compound, symmetry, system, functional, remark, result
NbWO4, Cmmm, +0.75% uniaxial strain along [001], GGA-PBE, -, distance from W to its farthest first-shell neighbor 2.056 angstrom; average lateral strain -0.192 %
Ga4Al3Sb7, R3m, -, rSCAN, doubtful: it includes the strain energy of another functional's geometry, formation energy per atom -0.25 eV atom⁻¹